Calculated properties

Q: What does r²SCAN give for an O atom (bonded to 1 In and 3 Zn; 3.69 Å from the defect) at interstitial H (charge +1; as a hydroxyl; nearest metals Zn at 2.5 Å, Zn at 2.5 Å, Zn at 2.6 Å, Zn at 2.6 Å and Zn at 2.6 Å) in amorphous In-Zn oxide (In:Zn = 1:3) (remark: not checked against measurements; a learned potential made the glass; includes a lasting rearrangement of the glass; without the cell's charged background, about 0.2 eV higher per unit of positive charge; with the core hole its sign may differ)?
A: The O 1s BE shift (initial state only) vs. mean O BE of the defect-free film is -0.42 eV and the defect-induced initial-state shift in the O 1s binding energy of the same atom is 0.14 eV.

Task: estimate the r²SCAN result for an O atom (bonded to 4 Zn; 3.12 Å from the defect) at an O vacancy holding one H (charge -1; as H on metal; the missing O was bonded to 1 Ga and 3 Zn; nearest metals Ga at 1.7 Å, Zn at 2.0 Å, Zn at 2.5 Å, Zn at 2.6 Å and Zn at 3.3 Å) in amorphous oxide with a metal composition of In:Ga:Zn = 1:1:4 (remark: not checked against measurements; a learned potential made the glass; it may ionize in a larger cell; metals trap two of the electrons, and in HSE06 such forms are almost never as stable as charge +1; includes a lasting rearrangement of the glass; without the cell's charged background, about 0.2 eV higher per unit of positive charge; with the core hole its sign may differ).
Answer: O 1s BE shift (initial state only) vs. mean O BE of the defect-free film 0.06 eV and defect-induced initial-state shift in the O 1s binding energy of the same atom 0.22 eV

Task: estimate the r²SCAN result for an O atom (neighbours Zn at 1.87 Å (which has 3 O), Ga at 1.94 Å (5 O), In at 2.18 Å (6 O), Ga at 2.20 Å (5 O); 2.79 Å from the defect) at an O vacancy (charge +2; the missing O was bonded to 1 Ga and 2 Zn; nearest metals Zn at 2.2 Å, Zn at 2.4 Å, Ga at 2.5 Å, Ga at 2.7 Å and Ga at 2.7 Å) in a-InGaZnO₄ model prepared by cooling at 270 K/ps (remark: not checked against measurements; a learned potential made the glass; includes a lasting rearrangement of the glass; without the cell's charged background, about 0.2 eV higher per unit of positive charge; with the core hole its sign may differ).
Answer: O 1s BE shift (initial state only) vs. mean O BE of the defect-free film 0.49 eV and defect-induced initial-state shift in the O 1s binding energy of the same atom 1.02 eV

Task: estimate the r²SCAN result for an O atom (bonded to 1 Ga and 2 Zn; 2.84 Å from the defect) at interstitial H (charge -1; as H on metal; nearest metals Ga at 1.6 Å, Zn at 2.0 Å, Zn at 2.8 Å, Zn at 2.9 Å and Zn at 3.1 Å) in amorphous GaZnO_x (Ga/Zn = 1/5) (remark: not checked against measurements; a learned potential made the glass; usually not the lowest form at this charge; includes a lasting rearrangement of the glass; without the cell's charged background, about 0.2 eV higher per unit of positive charge; with the core hole its sign may differ).
Answer: O 1s BE shift (initial state only) vs. mean O BE of the defect-free film -0.28 eV and defect-induced initial-state shift in the O 1s binding energy of the same atom -0.31 eV

Q: What does r²SCAN give for an O atom (bonded to 3 In; 2.53 Å from the defect) at interstitial H (charge +1; as a hydroxyl; nearest metals In at 2.6 Å, In at 2.6 Å, In at 2.7 Å, Ga at 2.8 Å and In at 3.0 Å) in amorphous In-Ga-Zn oxide (In:Ga:Zn = 4:2:3) (remark: not checked against measurements; a learned potential made the glass; without the cell's charged background, about 0.2 eV higher per unit of positive charge; with the core hole its sign may differ)?
A: The O 1s BE shift (initial state only) vs. mean O BE of the defect-free film is -0.16 eV and the defect-induced initial-state shift in the O 1s binding energy of the same atom is 0.12 eV.

Task: estimate the r²SCAN result for an O atom (bonded to 4 In; 2.96 Å from the defect) at interstitial H (charge -1; as H on metal; nearest metals In at 1.8 Å, Ga at 2.3 Å, Ga at 2.9 Å, In at 3.0 Å and Ga at 3.2 Å) in amorphous InGaO_x (In/Ga = 1/1) (remark: not checked against measurements; a learned potential made the glass; usually not the lowest form at this charge; without the cell's charged background, about 0.2 eV higher per unit of positive charge; with the core hole its sign may differ).
Answer: O 1s BE shift (initial state only) vs. mean O BE of the defect-free film -0.39 eV and defect-induced initial-state shift in the O 1s binding energy of the same atom 0.00 eV

Task: estimate the r²SCAN result for an O atom (bonded to 1 In, 1 Ga and 1 Zn; 2.74 Å from the defect) at interstitial H (charge +1; as a hydroxyl; nearest metals Zn at 2.5 Å, Ga at 2.5 Å, In at 2.6 Å, Ga at 2.7 Å and In at 2.8 Å) in amorphous oxide with a metal composition of In:Ga:Zn = 2:1:1 (remark: not checked against measurements; a learned potential made the glass; without the cell's charged background, about 0.2 eV higher per unit of positive charge; with the core hole its sign may differ).
Answer: O 1s BE shift (initial state only) vs. mean O BE of the defect-free film 0.17 eV and defect-induced initial-state shift in the O 1s binding energy of the same atom 0.03 eV

Q: What does r²SCAN give for an O atom (neighbours In at 2.13 Å (which has 6 O), In at 2.16 Å (5 O), In at 2.16 Å (6 O), In at 2.23 Å (5 O); 2.61 Å from the defect) at interstitial H (charge -1; as H on metal; nearest metals In at 1.8 Å, In at 2.1 Å, In at 2.8 Å, In at 2.8 Å and In at 2.8 Å) in amorphous oxide with a metal composition of In:Ga:Zn = 10:1:1 (remark: not checked against measurements; a learned potential made the glass; usually not the lowest form at this charge; without the cell's charged background, about 0.2 eV higher per unit of positive charge; with the core hole its sign may differ)?
A: The O 1s BE shift (initial state only) vs. mean O BE of the defect-free film is 0.10 eV and the defect-induced initial-state shift in the O 1s binding energy of the same atom is -0.51 eV.

Q: What does r²SCAN give for an O atom (bonded to 2 In and 1 Zn; 3.46 Å from the defect) at interstitial H (charge -1; as a hydroxyl; nearest metals In at 2.3 Å, Zn at 2.3 Å, In at 2.4 Å, In at 2.5 Å and In at 2.9 Å) in amorphous In-Zn oxide (In:Zn = 2:1) (remark: not checked against measurements; a learned potential made the glass; it may ionize in a larger cell; metals trap two of the electrons, and in HSE06 such forms are almost never as stable as charge +1; includes a lasting rearrangement of the glass; without the cell's charged background, about 0.2 eV higher per unit of positive charge; with the core hole its sign may differ)?
A: The O 1s BE shift (initial state only) vs. mean O BE of the defect-free film is -1.13 eV and the defect-induced initial-state shift in the O 1s binding energy of the same atom is -0.43 eV.

Q: What does r²SCAN give for an O atom (bonded to 3 Ga; 3.30 Å from the defect) at an O vacancy (charge +2; the missing O was bonded to 3 Ga; nearest metals Ga at 2.2 Å, Ga at 2.3 Å, Ga at 2.7 Å, Ga at 3.3 Å and Ga at 3.8 Å) in amorphous Ga2O3 (remark: not checked against measurements; a learned potential made the glass; without the cell's charged background, about 0.2 eV higher per unit of positive charge; with the core hole its sign may differ)?
A: The O 1s BE shift (initial state only) vs. mean O BE of the defect-free film is 0.38 eV and the defect-induced initial-state shift in the O 1s binding energy of the same atom is 0.15 eV.

Task: estimate the r²SCAN result for an O atom (bonded to 2 In and 1 Ga; 2.93 Å from the defect) at interstitial H (charge +1; as a hydroxyl; nearest metals Ga at 2.5 Å, In at 2.7 Å, Ga at 2.9 Å, Ga at 3.2 Å and In at 3.2 Å) in amorphous In-Ga oxide (In:Ga = 3:1) (remark: not checked against measurements; a learned potential made the glass; without the cell's charged background, about 0.2 eV higher per unit of positive charge; with the core hole its sign may differ).
Answer: O 1s BE shift (initial state only) vs. mean O BE of the defect-free film -0.22 eV and defect-induced initial-state shift in the O 1s binding energy of the same atom 0.07 eV

Q: What does r²SCAN give for an O atom (bonded to 3 In and 1 Ga; 2.63 Å from the defect) at interstitial H (charge +1; as a hydroxyl; nearest metals Zn at 2.4 Å, In at 2.5 Å, In at 2.6 Å, In at 2.7 Å and In at 2.7 Å) in amorphous oxide with a metal composition of In:Ga:Zn = 4:1:1 (remark: not checked against measurements; a learned potential made the glass; without the cell's charged background, about 0.2 eV higher per unit of positive charge; with the core hole its sign may differ)?
A: The O 1s BE shift (initial state only) vs. mean O BE of the defect-free film is 0.00 eV and the defect-induced initial-state shift in the O 1s binding energy of the same atom is -0.06 eV.